Calculated properties

ωB97M-V//ωB97X-D3(BJ) predicts that gaseous Ru(allyl)2 (name: bis(allyl)ruthenium) (remark: not checked against measurements; a ground state's spin is unsure) has a vertical ionisation energy (VIE) of 6.97 eV, an adiabatic ionization energy (AIE) of 6.47 eV and an adiabatic electron affinity Eea of 1.12 eV.
HSE06+D3(BJ) predicts that an O vacancy with added F near the interface of amorphous HfO2 on monolayer WSe2 (2.0 Å into the amorphous HfO2 from interface 1) (remark: one site in one model; includes a wider rearrangement of the stack; not checked against measurements) has a fluorine binding energy (positive when bound, relative to the free atom) for a charge-conserving reaction at q = +1 of 7.60 eV.
ωB97M-V//r2SCAN+rVV10 gives an inhibitor layer of pentanenitrile (bound by BuCN + H* → C5H10N*) on amorphous Al2O3 with 7.2 OH per nm² (1.11 nm² cell) (remark: r2SCAN+rVV10 missed its lab check on layers' densities and losses; one patch of a glass that a learned potential made; sensitive to the site; the slab has a lower form; this layer may not form) a reaction energy per additional molecule on increasing the coverage from 0 to 0.9 nm⁻² of -1.00 eV, a reaction energy per additional molecule on increasing the coverage from 0.9 to 1.8 nm⁻² of -1.28 eV, a reaction energy per additional molecule on increasing the coverage from 1.8 to 2.7 nm⁻² of -0.85 eV, a reaction energy per additional molecule on increasing the coverage from 2.7 to 3.6 nm⁻² of -1.31 eV, a reaction energy per additional molecule on increasing the coverage from 3.6 to 4.5 nm⁻² of -0.85 eV and a reaction energy per additional molecule on increasing the coverage from 4.5 to 5.4 nm⁻² of -0.23 eV.
r2SCAN+rVV10 gives polar orthorhombic (Pca21) HfO2 with La on 6.25% of the cation sites and compensating vacancies on 1.56% of the O sites, with the dopants filling adjacent cation planes in turn, normal to the polar phase's c axis (stress-free, Hf30La2O63 cell, uniform polarization reversal with the polar and spacer layers swapping roles) (remark: this method missed its lab check; real films switch at far lower fields) an Ec,int from the path's maximum slope, forward direction of 14.9 MV/cm and an Ec (intrinsic, max. path slope, backward) of 14.3 MV/cm.
PBE0-D3(BJ)//ωB97X-D3(BJ) gives the gas-phase dissociative ionization e⁻ + Cu(nacnac)(NH3) → Cu(NH3) + nacnac⁺ (rearranged) + 2 e⁻ (nacnac: N,N'-dimethyl-2,4-pentanediiminato) (remark: not checked against measurements) an Eth (thermochemical, 0 K) of 7.95 eV.
r2SCAN ΔSCF gives an In atom (neighbours O at 2.07, 2.08, 2.09, 2.14 and 2.26 Å; nearest metal Zn at 2.95 Å) in a-InGaZnO₄ model prepared by cooling at 270 K/ps (quenched structure 2, no defects) (remark: not checked against measurements; a learned potential made the glass) a core-electron binding energy shift ΔCEBE of In 3d from the In mean in the defect-free film of -0.06 eV.
r2SCAN+rVV10 gives the reaction Hf-O + H2 → Hf-H + H-O of one molecule with one Hf-O bond in HfO₂ glass (at one 2.17 Å bond picked as typical, with the attacked Hf bonded to 7 O, and the leaving O to 4 Hf at angles of 101°, 106° and 130° to the bond, with the molecule beside it, before it reacts) (remark: a learned potential made the glass) a Hf–O distance (attacked atom to leaving atom) of 2.17 angstrom, a r(Hf_attacked–H_mol) for the molecule's attacking atom of 3.09 angstrom, a H···H distance (attacking atom of the molecule to transferred atom) of 0.75 angstrom and an internuclear distance r from the migrating H to the leaving-group O of 3.55 angstrom.
r2SCAN+rVV10//rev-vdW-DF2 gives the reaction BH2N(C(CH3)(NCH3))(CH3)* → Me-amd* + BH2* on Cu(111) (Me-amd: N,N'-dimethylacetamidinate) (remark: the same calculation in rev-vdW-DF2 missed its lab check) an Ea from the adsorbed reactant of 1.11 eV and an Ea,app (from the gas-phase reactant) of -0.62 eV.